Computed values

GeSe₃ (No. 11), -0.8% biaxial strain in the (001) plane by hybrid DFT (HSE06) (remark: doubtful) → calculated bandgap energy 0.36 eV; vs lab value: GeSe3 (amorphous): optical gap = 2.12 eV (film, evaporated, annealed at 250 C, Tauc plot)
C8H2Cl4O4 (C2/m), at 4.5 GPa by GW (G₀W₀@PBEsol) → calculated bandgap energy 5.16 eV